Q: What does r2SCAN meta-GGA give for Zr6NiSb2 (P-62m)?
A: The N(E$_F$) is 0.73 per eV per atom.

Task: estimate the r2SCAN meta-GGA result for LaNi$_2$GaGe (P4/nmm, tetragonal).
Answer: N(E$_F$) 0.80 per eV per atom

Q: What does r2SCAN meta-GGA give for LaPd4Sn12 (Im-3)?
A: The N(E$_F$) is 0.47 per eV per atom.

Task: estimate the r2SCAN+rVV10 result for La$_3$Sb$_2$Se (Fddd, orthorhombic).
Answer: N(E$_F$) 0.34 per eV per atom

Q: What does r2SCAN meta-GGA give for PdAu$_3$In$_2$ (C2/m, monoclinic)?
A: The N(E$_F$) is 0.28 per eV per atom.

Q: What does r2SCAN meta-GGA give for HfZr$_4$Ag (P4/mmm, tetragonal)?
A: The N(E$_F$) is 1.12 per eV per atom.

Q: What does r2SCAN meta-GGA give for LiSn (P2/m, monoclinic)?
A: The N(E$_F$) is 0.26 per eV per atom.

Q: What does r2SCAN meta-GGA give for La$_2$RhB$_{10}$ (Pbam, orthorhombic)?
A: The N(E$_F$) is 0.18 per eV per atom.

Task: estimate the r2SCAN meta-GGA result for Ta3FeRu2 (Cmmm).
Answer: N(E$_F$) 0.41 per eV per atom

Task: estimate the r2SCAN meta-GGA result for Ca2MgIr4P3 (P-4m2).
Answer: N(E$_F$) 0.33 per eV per atom

Task: estimate the r2SCAN meta-GGA result for NiSbAs (Pmn2$_1$, orthorhombic).
Answer: N(E$_F$) 0.42 per eV per atom

Task: estimate the r2SCAN meta-GGA result for Cu$_2$MgSnSe$_4$ (P$\bar{4}$2m, tetragonal).
Answer: N(E$_F$) 0.039 per eV per atom

Q: What does r2SCAN+rVV10 give for KAg3Po2 (C2/m)?
A: The N(E$_F$) is 0.014 per eV per atom.

Q: What does r2SCAN meta-GGA give for Ba$_2$Mg$_6$CuZn (Fm$\bar{3}$m, cubic)?
A: The N(E$_F$) is 0.32 per eV per atom.

Task: estimate the r2SCAN meta-GGA result for Y$_2$In$_5$Sn (Pbam, orthorhombic).
Answer: N(E$_F$) 0.34 per eV per atom

Q: What does r2SCAN meta-GGA give for MgPd6Al (P4/mmm)?
A: The N(E$_F$) is 0.81 per eV per atom.

Task: estimate the r2SCAN meta-GGA result for Hf$_2$Pt$_3$Zn (P4mm, tetragonal).
Answer: N(E$_F$) 0.30 per eV per atom

Q: What does r2SCAN meta-GGA give for Er$_3$Ru$_4$Si$_{12}$ (Cmce, orthorhombic)?
A: The N(E$_F$) is 0.19 per eV per atom.

Task: estimate the r2SCAN meta-GGA result for SrRh$_2$Zn$_5$ (Immm, orthorhombic).
Answer: N(E$_F$) 0.36 per eV per atom

Task: estimate the r2SCAN+rVV10 result for Y$_4$PI$_5$ (C2/m, monoclinic).
Answer: N(E$_F$) 0.28 per eV per atom

Q: What does r2SCAN meta-GGA give for Y$_3$AsS$_2$ (Immm, orthorhombic)?
A: The N(E$_F$) is 0.38 per eV per atom.

Task: estimate the r2SCAN meta-GGA result for CaAgGa$_2$ (Pnma, orthorhombic).
Answer: N(E$_F$) 0.34 per eV per atom

Task: estimate the r2SCAN meta-GGA result for Sc$_2$IrAl$_8$ (P4/mmm, tetragonal).
Answer: N(E$_F$) 0.30 per eV per atom

Q: What does r2SCAN meta-GGA give for ZrVRh6 (P4/mmm)?
A: The N(E$_F$) is 0.61 per eV per atom.